Relaxed structures from a DFT study of an O vacancy near the interface of HfO2/SiO2 on Si(001)

They can include metastable forms and reference structures, such as a clean host or a free molecule. Learned potentials proposed many of the starting structures, and made any amorphous part.

A periodic cell (H4Hf33O129Si122, charge +1, net moment 1 μB), relaxed in r2SCAN:
288
Lattice="10.8885 0 0 0 10.8885 0 1.0762 -0.3654 37.9438" pbc="T T T"
O 8.31 8.183 0.117
O 2.838 2.764 0.168
Si 9.496 9.296 0.181
Si 4.005 3.9 0.287
Si 1.976 7.045 0.333
Si 7.171 7.037 0.318
Si 1.565 1.775 0.415
Si 4.062 9.415 0.359
Si 7.492 1.845 0.569
Si 9.173 3.614 0.579
Si 0.224 8.16 1.519
Si 2.804 0.079 1.588
Si 8.493 0.044 1.664
Si 5.654 2.822 1.658
Si 8.26 5.446 1.694
Si 3.002 5.495 1.726
Si 5.625 8.228 1.661
Si 0.079 2.809 1.857
Si 9.742 6.818 2.942
Si 4.249 1.403 2.95
Si 1.512 9.555 2.966
Si 7.027 9.597 2.98
Si 1.541 4.19 3.065
Si 6.917 4.167 3.114
Si 4.341 6.852 3.082
Si 9.764 1.321 3.168
Si 5.622 0.049 4.346
Si 8.381 8.195 4.337
Si 8.33 2.75 4.409
Si 2.912 2.761 4.367
Si 0.176 5.524 4.415
Si 2.904 8.223 4.361
Si 0.24 -0.028 4.471
Si 5.629 5.509 4.507
Si 6.965 1.394 5.745
Si 1.55 6.874 5.747
Si 4.277 9.573 5.735
Si 1.588 1.393 5.77
Si 4.241 4.112 5.774
Si 9.716 4.118 5.754
Si 7.042 6.868 5.78
Si 9.717 9.521 5.766
Si 2.94 0.041 7.146
Si 8.345 0.025 7.092
Si 5.623 2.755 7.12
Si 11.086 2.752 7.12
Si 2.891 5.497 7.114
Si 8.374 5.476 7.149
Si 5.647 8.218 7.125
Si 11.079 8.185 7.145
Si 4.302 1.403 8.507
Si 9.7 1.382 8.459
Si 1.549 4.137 8.475
Si 6.986 4.104 8.482
Si 4.279 6.831 8.473
Si 9.732 6.83 8.519
Si 1.558 9.55 8.482
Si 7.014 9.572 8.487
Si 11.043 -0.001 9.822
Si 8.334 2.726 9.849
Si 2.942 2.805 9.831
Si 5.68 0.046 9.864
Si 5.633 5.466 9.855
Si 11.085 5.463 9.878
Si 2.937 8.199 9.851
Si 8.354 8.198 9.87
Si 1.552 1.396 11.064
Si 9.674 4.102 11.19
Si 1.574 6.838 11.211
Si 6.978 6.833 11.216
Si 4.345 9.549 11.191
Si 7.015 1.375 11.283
Si 4.306 4.122 11.267
Si 9.694 9.554 11.259
Si 2.954 0.1 12.406
Si 11.053 2.671 12.439
Si 2.953 5.53 12.608
Si 8.327 5.474 12.584
Si 5.672 8.196 12.639
Si 11.097 8.187 12.581
Si 8.318 -0.026 12.699
Si 5.665 2.745 12.662
Si 1.521 4.056 13.715
Si 1.66 9.616 13.746
Si 4.27 1.323 13.933
Si 9.779 1.332 13.925
Si 9.726 6.826 13.937
Si 7.004 4.129 14.037
Si 4.243 6.93 14.05
Si 6.996 9.495 14.164
Si 2.615 2.531 15.08
Si 10.932 5.194 15.088
Si 0.549 0.188 15.18
Si 8.721 2.968 15.206
Si 3.268 8.784 15.232
Si 5.837 5.772 15.333
Si 5.087 10.417 15.251
Si 8.24 7.853 15.482
O 1.554 1.402 15.606
O 9.836 4.09 15.672
O 7.049 6.777 15.758
H 0.837 5.821 16.166
O 3.051 3.339 16.413
O 8.18 2.178 16.523
H 5.363 -0.034 16.649
O 11.196 10.247 16.571
O 5.103 5.423 16.738
O 2.478 8.651 16.687
O 8.91 8.091 16.963
Si 1.279 9.361 17.554
O 6.478 3.556 17.862
Si 7.856 2.716 18.024
Si 2.589 3.38 17.972
O 10.036 5.907 17.987
O 1.066 3.975 18.079
Si 5.316 4.647 18.139
Si 9.786 7.494 18.212
O 11.221 8.242 18.23
O 9.225 3.47 18.497
O 2.684 1.89 18.564
O 3.829 4.205 18.644
Si 10.501 4.492 18.662
O 1.971 10.26 18.699
O 7.432 1.514 18.987
O 5.957 5.559 19.308
Si 2.086 0.759 19.541
O 9.005 7.723 19.638
O 0.589 1.279 19.91
O 6.684 10.064 19.98
O 10.726 4.742 20.228
Si 7.548 0.537 20.262
O 9.149 0.253 20.406
Si 6.403 5.174 20.825
O 2.961 0.574 20.878
Si 10.398 1.021 21.061
O 7.846 4.511 21.078
Si 9.213 7.975 21.236
Hf 6.023 8.793 21.318
O 5.304 4.137 21.452
O 6.406 6.648 21.522
O 10.396 8.929 21.574
O 7.116 1.192 21.663
O 3.278 5.733 21.67
Hf 9.725 4.445 21.846
O 10.035 2.402 21.903
O 4.175 8.213 21.895
O 9.335 6.566 22.091
O 1.577 7.681 22.146
O 7.879 8.565 22.062
O 2.865 3.123 22.178
Si 3.908 4.341 22.211
O 11.032 0.255 22.345
Si 3.038 7.161 22.372
O 5.415 10.271 22.575
Hf 3.173 1.02 22.802
Hf 0.713 9.21 23.126
O 11.303 4.788 23.155
O 2.597 9.94 23.286
Hf 7.599 6.626 23.352
Hf 6.596 0.843 23.55
O 4.925 1.96 23.583
O 1.601 1.789 23.739
O 6.491 4.995 23.844
O 3.856 4.572 23.869
Hf 10.445 1.507 23.967
O 8.425 1.968 24.03
O 8.874 4.847 23.956
O 3.368 7.17 24.044
O 5.9 7.601 24.052
Hf 4.463 9.171 24.114
Hf 1.856 3.804 24.185
Hf 10.442 6.013 24.739
O 11.482 7.797 24.65
O 8.741 7.439 24.81
O 10.654 10.585 24.766
O 6.245 10.136 24.896
O 3.749 0.331 25.034
Hf 7.524 3.593 25.048
Hf 5.058 5.908 25.001
O 11 3.039 25.275
O 1.389 5.451 25.468
O 6.59 1.664 25.559
Hf 4.552 2.207 25.724
O 2.714 2.993 25.919
O 5.603 4.002 25.95
Hf 2.182 7.283 25.998
O 3.729 8.747 25.992
O 6.709 6.265 26.352
O 3.78 5.988 26.527
O 9.79 5.956 26.61
O 8.612 9.753 26.573
Hf 6.828 -0.249 26.768
Hf 8.308 7.575 26.808
O 1.303 9.089 26.845
Hf 10.536 10.401 26.835
O 1.467 0.756 26.891
O 7.992 3.737 26.949
Hf 3.048 10.457 26.864
O 9.92 1.428 27.103
Hf 0.914 2.682 27.163
O 4.679 0.902 27.357
O 6.458 8.83 27.571
Hf 6.512 4.915 27.925
O 1.937 6.825 28.038
O 10.016 7.909 28.015
O 7.234 1.132 28.219
O 10.386 3.883 28.237
Hf 8.857 2.478 28.442
O 2.214 3.723 28.37
O 4.885 3.671 28.471
Hf 3.408 5.404 28.507
O 8.048 6.165 28.565
Hf 9.985 5.845 28.729
O 2.957 9.589 28.74
O 5.219 6.398 28.887
Hf 0.941 8.482 28.918
O 10.748 10.276 28.895
Hf 5.546 1.828 29.239
Hf 5.743 8.389 29.425
O 11.723 1.797 29.458
O 7.269 3.469 29.45
O 5.37 10.514 29.711
O 3.663 1.464 29.923
O 11.143 6.909 30.118
Hf 2.276 2.895 30.227
O 9.198 1.786 30.323
O 7.425 8.332 30.307
O 2.889 5.112 30.409
Hf 3.463 10.3 30.521
Hf 10.775 0.427 30.692
O 9.442 4.679 30.723
O 1.467 9.283 30.798
O 4.419 8.505 30.97
O 9.843 9.1 31.195
O 5.744 2.65 31.273
Hf 7.818 3.297 31.462
O 0.924 3.715 31.61
Si 8.317 8.709 31.587
O 1.912 0.841 31.674
Si 10.458 4.535 31.947
Hf 11.371 7.933 31.993
O 3.369 3.408 32.128
O 2.488 7.164 32.317
O 7.675 9.991 32.327
O 7.257 4.941 32.42
Hf 2.288 5.159 32.384
O 8.424 7.359 32.5
O 9.975 0.489 32.551
Si 4.745 2.699 32.565
O 11.139 5.868 32.592
O 7.671 1.763 32.69
O 3.262 9.89 32.815
Si 8.435 0.383 33.016
O 4.237 1.212 32.982
Hf 4.12 8.064 33.031
Si 2.751 0.523 33.05
O 9.714 3.627 33.09
Si 7.312 6.344 33.232
O 5.865 7.097 33.17
O 11.199 8.748 33.801
O 5.328 3.463 33.88
O 2.646 5.232 34.325
O 1.913 0.802 34.372
O 8.173 0.148 34.615
Si 9.955 3.492 34.74
O 3.511 7.635 34.872
O 11.482 2.936 35.077
O 8.747 2.599 35.31
O 9.685 4.986 35.288
Si 8.551 6.19 35.303
O 9.371 7.587 35.272
Si 10.871 8.193 35.278
O 3.423 2.616 35.398
Si 5.038 2.911 35.389
Si 2.533 6.45 35.388
O 6.134 1.698 35.55
Si 1.912 1.999 35.464
Si 7.736 1.348 35.59
O 1.018 6.991 35.578
O 5.375 3.909 36.647
O 10.965 9.243 36.558
O 7.802 6.129 36.779
O 1.803 1.317 36.938
O 2.845 5.867 36.884
O 8.067 0.859 37.089
H 5.758 9.621 37.079
H 10.762 3.641 37.197
O 4.059 7.897 37.87

A periodic cell (H4Hf33O129Si122, charge +1, net moment 1 μB), relaxed in r2SCAN:
288
Lattice="10.8885 0 0 0 10.8885 0 1.0762 -0.3654 37.9438" pbc="T T T"
O 8.257 8.11 0.133
O 2.812 2.738 0.151
Si 9.418 9.247 0.204
Si 3.998 3.853 0.276
Si 1.957 7.032 0.349
Si 7.111 6.977 0.334
Si 1.541 1.745 0.385
Si 4.047 9.392 0.375
Si 7.479 1.783 0.52
Si 9.14 3.573 0.552
Si 0.188 8.133 1.517
Si 2.772 0.053 1.582
Si 5.639 2.76 1.629
Si 8.45 0.005 1.678
Si 8.226 5.392 1.69
Si 2.987 5.459 1.713
Si 5.591 8.191 1.681
Si 10.938 2.771 1.83
Si 4.224 1.368 2.943
Si 9.71 6.778 2.933
Si 1.515 4.153 3.045
Si 1.479 9.526 2.961
Si 6.991 9.559 2.995
Si 6.889 4.109 3.103
Si 4.308 6.811 3.09
Si 9.74 1.289 3.159
Si 8.357 8.157 4.336
Si 5.589 0.017 4.351
Si 2.887 2.732 4.356
Si 8.308 2.712 4.407
Si 0.151 5.488 4.403
Si 2.871 8.191 4.358
Si 5.607 5.464 4.499
Si 0.214 10.833 4.468
Si 6.94 1.361 5.744
Si 9.692 4.086 5.748
Si 1.519 6.841 5.742
Si 4.246 9.54 5.735
Si 1.566 1.366 5.764
Si 4.214 4.08 5.771
Si 7.017 6.829 5.775
Si 9.692 9.49 5.762
Si 2.915 0.015 7.144
Si 8.322 -0.006 7.091
Si 5.599 2.727 7.118
Si 11.064 2.725 7.116
Si 8.354 5.446 7.146
Si 2.867 5.47 7.109
Si 5.623 8.186 7.119
Si 11.054 8.157 7.142
Si 4.279 1.377 8.505
Si 9.678 1.356 8.455
Si 1.526 4.112 8.473
Si 6.963 4.078 8.479
Si 4.255 6.805 8.469
Si 9.708 6.804 8.518
Si 1.534 9.524 8.479
Si 6.99 9.542 8.484
Si 11.021 -0.024 9.819
Si 8.314 2.704 9.846
Si 2.921 2.783 9.83
Si 2.917 8.177 9.848
Si 5.66 0.022 9.862
Si 5.612 5.444 9.852
Si 11.065 5.442 9.877
Si 8.333 8.174 9.87
Si 1.53 1.375 11.064
Si 9.653 4.081 11.188
Si 1.554 6.819 11.21
Si 6.956 6.81 11.216
Si 4.323 9.529 11.19
Si 6.995 1.355 11.281
Si 4.286 4.102 11.266
Si 9.674 9.534 11.258
Si 2.935 0.082 12.407
Si 11.034 2.653 12.439
Si 2.936 5.515 12.607
Si 8.308 5.455 12.585
Si 5.653 8.179 12.638
Si 11.08 8.172 12.58
Si 8.301 -0.042 12.698
Si 5.649 2.729 12.661
Si 1.504 4.041 13.711
Si 1.641 9.601 13.75
Si 4.252 1.309 13.93
Si 9.76 1.318 13.929
Si 9.708 6.812 13.933
Si 6.985 4.112 14.041
Si 4.225 6.917 14.052
Si 6.979 9.479 14.161
Si 2.602 2.524 15.08
Si 10.916 5.181 15.084
Si 0.536 0.182 15.184
Si 8.706 2.955 15.212
Si 3.254 8.775 15.236
Si 5.073 10.405 15.248
Si 5.823 5.765 15.333
Si 8.228 7.844 15.481
O 1.542 1.396 15.606
O 9.821 4.08 15.672
O 7.041 6.764 15.758
H 0.822 5.811 16.16
O 3.041 3.338 16.41
O 8.175 2.172 16.538
H 5.351 -0.045 16.645
O 11.186 10.249 16.58
O 5.086 5.429 16.74
O 2.472 8.658 16.696
O 8.9 8.092 16.96
Si 1.272 9.368 17.563
O 6.482 3.578 17.858
Si 7.852 2.729 18.033
Si 2.585 3.386 17.97
O 10.024 5.915 17.989
O 1.063 3.986 18.079
Si 5.312 4.659 18.142
Si 9.777 7.503 18.214
O 11.214 8.246 18.234
O 9.226 3.477 18.504
O 2.676 1.895 18.56
O 3.827 4.207 18.645
Si 10.5 4.503 18.664
O 1.959 10.269 18.711
O 7.414 1.542 19.009
O 5.954 5.577 19.306
Si 2.075 0.773 19.546
O 9.002 7.748 19.641
O 0.579 1.299 19.91
O 6.67 10.093 20.007
O 10.732 4.762 20.227
Si 7.535 0.567 20.285
O 9.137 0.288 20.426
Si 6.407 5.208 20.825
O 2.95 0.601 20.885
Si 10.393 1.054 21.07
O 7.852 4.548 21.081
Si 9.216 8.011 21.237
Hf 6.014 8.825 21.35
O 5.306 4.175 21.454
O 6.409 6.684 21.517
O 10.398 8.966 21.574
O 7.103 1.22 21.687
O 3.274 5.776 21.677
Hf 9.733 4.484 21.849
O 10.04 2.439 21.91
O 4.16 8.252 21.879
O 9.342 6.601 22.09
O 7.884 8.597 22.072
O 2.879 3.158 22.183
Si 3.911 4.386 22.21
O 1.568 7.712 22.169
O 11.033 0.293 22.352
Si 3.034 7.205 22.382
O 5.399 10.307 22.61
Hf 3.18 1.052 22.804
Hf 0.71 9.251 23.135
O 11.313 4.826 23.157
O 2.599 9.978 23.305
Hf 7.606 6.665 23.351
Hf 6.6 0.866 23.578
O 4.926 1.979 23.618
O 1.611 1.824 23.738
O 6.494 5.035 23.832
O 3.859 4.624 23.865
Hf 10.454 1.556 23.974
O 8.429 2.003 24.031
O 8.883 4.886 23.962
O 5.899 7.646 24.039
O 3.37 7.231 24.058
Hf 1.868 3.84 24.186
Hf 4.454 9.22 24.157
Hf 10.454 6.054 24.745
O 11.485 7.85 24.674
O 8.753 7.476 24.804
O 10.66 10.626 24.761
O 6.243 10.163 24.93
Hf 7.526 3.629 25.031
Hf 5.062 5.947 24.993
O 3.742 0.349 25.086
O 11.023 3.084 25.274
O 1.404 5.497 25.474
O 6.606 1.691 25.579
Hf 4.567 2.218 25.756
O 2.738 3.025 25.913
O 5.612 4.035 25.939
Hf 2.179 7.331 26.02
O 3.74 8.783 26.053
O 6.719 6.298 26.331
O 3.783 6.032 26.52
O 9.821 6.018 26.62
O 8.629 9.794 26.551
Hf 6.841 -0.229 26.798
Hf 8.322 7.609 26.804
Hf 10.546 10.448 26.817
O 1.487 0.791 26.88
O 8.018 3.777 26.926
O 1.305 9.138 26.89
Hf 3.051 10.485 26.932
O 9.954 1.478 27.078
Hf 0.959 2.731 27.17
O 4.721 0.9 27.385
O 6.533 8.829 27.598
Hf 6.531 4.937 27.895
O 10.001 7.961 28.046
O 1.968 6.91 28.075
O 7.293 1.157 28.228
O 10.421 3.939 28.22
O 2.27 3.8 28.338
Hf 8.9 2.529 28.416
O 4.931 3.662 28.45
Hf 3.398 5.486 28.502
O 8.05 6.188 28.545
Hf 9.987 5.883 28.759
O 5.24 6.395 28.863
O 2.836 9.695 28.884
O 10.647 10.346 28.907
Hf 0.877 8.533 28.982
Hf 5.625 1.901 29.23
O 0.96 1.877 29.359
O 7.312 3.509 29.438
Hf 5.788 8.327 29.428
O 5.438 10.476 29.697
O 3.768 1.503 29.936
O 11.145 6.946 30.121
Hf 2.396 2.964 30.205
O 9.312 1.926 30.306
O 2.966 5.108 30.408
O 7.39 8.128 30.408
Hf 10.93 0.527 30.605
Hf 3.636 10.344 30.56
O 9.521 4.721 30.725
O 1.016 9.39 30.889
O 4.471 8.468 30.978
O 5.841 2.612 31.27
Hf 7.918 3.312 31.437
O 1.98 0.87 31.619
O 1.032 3.707 31.6
Si 10.558 4.522 31.93
Si 7.821 8.465 31.926
O 3.468 3.393 32.133
Hf 11.273 7.897 32.123
O 9.314 7.969 32.118
O 7.563 10.036 32.17
O 9.956 0.199 32.339
O 2.475 7.174 32.28
O 7.265 4.972 32.359
Hf 2.425 5.16 32.443
Si 4.823 2.637 32.547
O 7.804 1.754 32.635
O 11.233 5.817 32.62
O 3.243 9.844 32.748
Si 8.445 0.306 32.895
O 4.281 1.141 32.915
O 6.769 7.693 32.93
Si 2.77 0.482 33.012
O 9.771 3.582 33.03
Hf 4.108 7.925 33.042
O 5.001 6.087 33.256
Si 6.655 6.066 33.377
O 5.433 3.336 33.884
O 11.277 8.719 33.929
O 1.913 0.81 34.309
O 2.465 5.213 34.404
O 8.213 0.066 34.508
Si 9.937 3.459 34.693
O 3.334 7.669 34.87
O 11.474 2.93 35.057
O 9.234 7.506 35.147
O 8.77 2.502 35.243
O 9.515 4.933 35.206
Si 8.365 6.125 35.271
Si 10.747 8.123 35.318
Si 1.917 1.991 35.423
O 3.454 2.563 35.356
Si 5.082 2.803 35.385
Si 2.401 6.455 35.434
Si 7.779 1.239 35.527
O 6.167 1.576 35.547
O 11.758 6.923 35.726
O 5.412 3.814 36.632
O 10.791 9.205 36.571
O 7.719 6.093 36.795
O 1.801 1.299 36.893
O 2.819 5.866 36.901
O 8.135 0.758 37.027
H 5.757 9.593 37.099
H 10.717 3.622 37.171
O 4.043 7.879 37.879

A periodic cell (H4Hf33O129Si122, charge +2), relaxed in HSE06:
288
Lattice="10.8885 0 0 0 10.8885 0 1.0762 -0.3654 37.9438" pbc="T T T"
O 2.977 2.636 0.216
Si 4.133 3.778 0.327
Si 2.131 6.974 0.324
Si 9.615 9.114 0.261
Si 1.751 1.606 0.512
Si 4.226 9.332 0.452
Si 7.571 1.659 0.696
Si 7.201 6.803 0.654
Si 9.261 3.385 0.803
Si 0.368 8.021 1.56
Si 5.747 2.688 1.73
Si 3.098 5.375 1.715
Si 8.536 10.698 1.739
Si 2.953 10.834 1.698
Si 5.727 8.161 1.824
Si 8.386 5.241 1.905
Si 0.23 2.601 1.955
Si 9.869 6.705 3.031
Si 1.625 9.418 3.036
Si 4.36 1.29 3.05
Si 1.656 4.066 3.107
Si 4.426 6.688 3.141
Si 9.874 1.104 3.217
Si 6.99 3.976 3.248
Si 7.129 9.466 3.159
Si 3.008 2.65 4.423
Si 8.498 8.049 4.434
Si 3.004 8.076 4.408
Si 5.707 10.828 4.448
Si 8.442 2.556 4.456
Si 0.295 5.384 4.465
Si 0.344 10.695 4.543
Si 5.711 5.367 4.58
Si 1.677 1.273 5.81
Si 7.068 1.262 5.828
Si 4.321 3.985 5.845
Si 9.809 3.974 5.78
Si 1.647 6.743 5.802
Si 7.128 6.729 5.843
Si 4.356 9.439 5.793
Si 9.819 9.384 5.85
Si 0.285 2.627 7.147
Si 8.441 10.782 7.146
Si 5.713 2.635 7.162
Si 8.466 5.332 7.174
Si 2.976 5.374 7.16
Si 0.289 8.046 7.194
Si 5.734 8.094 7.162
Si 3.02 10.809 7.176
Si 4.381 1.286 8.532
Si 9.786 1.269 8.493
Si 1.624 4.018 8.504
Si 7.066 3.987 8.514
Si 4.358 6.718 8.507
Si 9.811 6.699 8.545
Si 1.639 9.436 8.512
Si 7.094 9.453 8.521
Si 3.02 2.692 9.838
Si 11.123 10.773 9.835
Si 5.758 -0.064 9.871
Si 8.409 2.612 9.858
Si 11.161 5.344 9.891
Si 5.712 5.354 9.864
Si 3.015 8.092 9.863
Si 8.435 8.08 9.875
Si 1.625 1.29 11.069
Si 9.738 3.997 11.191
Si 1.641 6.735 11.212
Si 7.044 6.735 11.212
Si 4.41 9.456 11.193
Si 7.084 1.271 11.286
Si 4.375 4.018 11.267
Si 9.765 9.447 11.262
Si 3.028 0.004 12.398
Si 11.112 2.565 12.411
Si 5.731 2.644 12.647
Si 3.022 5.434 12.588
Si 8.395 5.386 12.553
Si 5.733 8.105 12.61
Si 11.166 8.087 12.57
Si 8.383 10.76 12.682
Si 1.574 3.962 13.672
Si 1.718 9.528 13.732
Si 4.334 1.234 13.925
Si 9.832 1.245 13.904
Si 9.776 6.739 13.916
Si 7.059 4.06 13.992
Si 4.298 6.856 14.018
Si 7.043 9.403 14.129
Si 2.66 2.44 15.027
Si 10.986 5.102 15.036
Si 0.603 0.111 15.134
Si 8.771 2.909 15.133
Si 3.328 8.704 15.207
Si 5.146 10.32 15.225
Si 5.892 5.706 15.268
Si 8.269 7.776 15.425
O 1.612 1.314 15.576
O 9.896 4.002 15.645
O 7.102 6.687 15.755
H 0.896 5.719 16.117
O 3.055 3.28 16.362
O 8.175 2.153 16.455
O 11.242 10.181 16.538
H 5.433 -0.15 16.627
O 5.105 5.356 16.656
O 2.545 8.597 16.682
O 8.936 8.074 16.907
Si 1.321 9.297 17.505
Si 7.842 2.691 17.931
Si 2.57 3.336 17.896
O 6.459 3.521 17.854
O 10.034 5.873 17.896
O 1.05 3.929 18.037
Si 5.279 4.6 18.053
Si 9.815 7.46 18.126
O 11.258 8.18 18.19
O 2.646 1.856 18.514
O 9.188 3.451 18.461
O 3.802 4.163 18.585
Si 10.481 4.46 18.559
O 1.966 10.203 18.688
O 7.436 1.471 18.881
O 5.879 5.538 19.239
Si 2.027 0.73 19.464
O 9.04 7.67 19.572
O 11.402 1.236 19.814
O 6.615 10.067 19.89
O 10.664 4.735 20.137
Si 7.488 0.531 20.164
O 9.072 0.22 20.392
O 2.864 0.612 20.839
Si 6.261 5.192 20.757
Si 10.332 1.016 20.97
O 7.722 4.629 21.126
Si 9.188 7.962 21.153
Hf 5.93 8.799 21.194
O 5.209 4.143 21.435
O 7.023 1.225 21.541
O 6.197 6.658 21.465
O 10.308 8.964 21.555
Hf 9.643 4.439 21.715
O 3.214 5.766 21.703
O 9.944 2.398 21.808
O 4.088 8.261 21.911
O 7.787 8.485 21.904
O 9.346 6.581 22.07
O 2.753 3.199 22.186
Si 3.842 4.373 22.225
O 1.494 7.697 22.162
O 10.992 0.305 22.276
Si 2.962 7.197 22.375
O 5.409 10.253 22.482
Hf 3.037 1.077 22.736
O 11.195 4.784 23.031
Hf 11.537 9.294 23.055
Hf 7.486 6.596 23.187
O 2.546 9.996 23.244
Hf 6.495 0.906 23.411
O 4.814 1.986 23.448
O 1.477 1.842 23.695
Hf 10.335 1.558 23.873
O 8.317 2.02 23.944
O 3.807 4.574 23.896
O 8.775 4.873 23.862
O 6.382 5.048 23.896
O 3.297 7.202 24.045
O 5.827 7.607 24.032
Hf 4.412 9.2 24.028
Hf 1.743 3.856 24.111
Hf 10.389 6.125 24.453
O 8.623 7.456 24.623
O 11.367 7.943 24.605
O 10.486 10.63 24.683
O 6.104 10.242 24.808
O 3.613 0.487 25.006
Hf 7.448 3.65 24.982
Hf 4.962 5.994 25.038
O 10.88 3.091 25.198
O 1.319 5.577 25.265
O 6.455 1.785 25.435
Hf 4.427 2.334 25.582
O 2.575 3.085 25.864
Hf 2.032 7.412 25.938
O 3.568 8.88 25.887
O 5.519 4.121 26.028
O 9.799 6.092 26.371
O 6.54 6.504 26.468
O 8.375 9.758 26.505
O 3.707 6.246 26.629
Hf 8.328 7.591 26.608
Hf 6.668 -0.08 26.66
Hf 10.362 10.368 26.725
O 1.301 0.785 26.796
O 1.251 9.2 26.82
Hf 2.954 10.581 26.803
O 7.923 3.893 26.877
O 9.765 1.447 27.001
Hf 0.78 2.684 27.061
O 4.54 1.151 27.299
O 5.905 9.267 27.624
O 10.008 8.16 27.708
Hf 6.562 5.065 27.934
O 1.505 6.757 27.901
O 7.082 1.285 28.116
O 10.297 3.997 28.172
Hf 8.756 2.555 28.324
O 2.101 3.707 28.257
Hf 3.121 5.325 28.368
Hf 10.202 6.031 28.409
O 8.22 6.271 28.405
O 4.797 4.124 28.59
O 2.683 9.881 28.78
O 10.506 10.389 28.814
Hf 11.686 8.689 28.903
Hf 5.432 2.019 29.192
O 7.185 3.55 29.328
O 11.582 1.961 29.374
Hf 5.817 8.883 29.534
O 5.732 6.656 29.698
O 5.267 0.002 29.848
O 3.507 1.739 29.801
O 10.894 7.181 30.014
O 9.041 1.887 30.195
O 2.476 5.221 30.218
Hf 2.081 3.07 30.285
O 7.598 9.088 30.258
Hf 3.331 -0.261 30.485
Hf 10.698 0.56 30.523
O 4.208 8.792 30.746
O 0.914 9.554 30.806
O 5.736 2.536 31.229
Hf 7.78 3.312 31.326
O 9.397 4.501 31.256
Si 5.862 6.292 31.324
O 1.783 1.064 31.617
O 6.757 5.048 31.666
Si 7.706 8.736 31.844
O 3.485 3.643 31.925
O 0.983 3.794 31.892
O 4.408 6.257 32.066
O 6.355 7.743 32.071
Hf 11.054 8.054 32.069
O 9.751 0.122 32.209
O 9.069 8.013 32.168
Hf 2.42 5.43 32.326
O 2.228 7.493 32.266
Si 10.525 4.579 32.365
Si 4.72 2.792 32.491
O 11.187 6.037 32.594
O 3.089 10.049 32.639
O 7.867 1.907 32.705
O 7.367 10.075 32.691
Hf 3.967 8.188 32.78
O 4.074 1.348 32.863
Si 8.401 0.424 33.037
Si 2.607 0.665 33.002
O 10.022 3.935 33.743
O 5.369 3.435 33.838
O 11.188 9.01 33.84
O 2.6 5.353 34.279
O 1.863 0.885 34.375
O 8.572 0.393 34.647
O 3.775 7.643 34.675
Si 10.293 3.633 35.308
Si 2.719 6.572 35.327
O 9.593 7.51 35.264
Si 11.013 8.376 35.281
O 3.641 2.447 35.436
Si 5.222 2.871 35.38
O 6.423 1.765 35.477
O 11.774 2.966 35.494
Si 2.122 1.906 35.623
O 1.3 7.32 35.564
Si 8.013 1.464 35.712
O 8.994 2.77 35.733
O 10.231 5.083 36.067
Si 9.376 6.395 36.374
O 5.493 3.821 36.683
O 10.931 9.268 36.664
O 3.008 5.939 36.795
O 2.075 1.052 36.994
O 7.929 6.017 37.008
O 8.181 0.781 37.154
H 5.965 9.545 37.2
H 10.902 3.358 37.445
O 9.707 7.291 37.863
O 4.23 7.829 37.919
